Crystal, Symmetry, Functional, Result
YMg2Pt9, No. 123, r2SCAN, single-crystal elastic constant C11 274 GPa; single-crystal elastic constant C12 159 GPa; single-crystal elastic constant C13 161 GPa; single-crystal elastic constant C33 270 GPa; single-crystal elastic constant C44 97.6 GPa; single-crystal elastic constant C66 98.5 GPa
C14H16CdN2O6, No. 14, r2SCAN+rVV10, single-crystal elastic constant C11 40.3 GPa; single-crystal elastic constant C12 14.6 GPa; single-crystal elastic constant C13 22.6 GPa; single-crystal elastic constant C22 20.0 GPa; single-crystal elastic constant C23 15.6 GPa; single-crystal elastic constant C33 30.4 GPa
Ba4Nb2WO12, No. 160, r2SCAN, single-crystal elastic constant C11 232 GPa; single-crystal elastic constant C12 77.8 GPa; single-crystal elastic constant C13 66.3 GPa; single-crystal elastic constant C33 182 GPa; single-crystal elastic constant C44 50.3 GPa; single-crystal elastic constant C14 15.1 GPa
ZrAu6Zn, No. 12, r2SCAN, single-crystal elastic constant C46 -5.1 GPa
Ba6RhIr, No. 12, r2SCAN+rVV10, single-crystal elastic constant C11 34.5 GPa; single-crystal elastic constant C12 5.9 GPa; single-crystal elastic constant C13 12.1 GPa; single-crystal elastic constant C22 16.1 GPa; single-crystal elastic constant C23 6.0 GPa; single-crystal elastic constant C33 32.3 GPa
BaCa2Mg3, P4/mmm, r2SCAN, single-crystal elastic constant C11 24.1 GPa; single-crystal elastic constant C12 22.0 GPa; single-crystal elastic constant C13 18.9 GPa; single-crystal elastic constant C33 29.2 GPa; single-crystal elastic constant C44 19.2 GPa; single-crystal elastic constant C66 24.5 GPa
Ag5Sb, No. 189, r2SCAN, single-crystal elastic constant C11 109 GPa; single-crystal elastic constant C12 83.5 GPa; single-crystal elastic constant C13 71.4 GPa; single-crystal elastic constant C33 146 GPa; single-crystal elastic constant C44 28.6 GPa
WCoPt6, No. 12, r2SCAN, single-crystal elastic constant C44 154 GPa; single-crystal elastic constant C55 77.9 GPa; single-crystal elastic constant C66 134 GPa; single-crystal elastic constant C15 -11.5 GPa; single-crystal elastic constant C25 -16.4 GPa; single-crystal elastic constant C35 28.8 GPa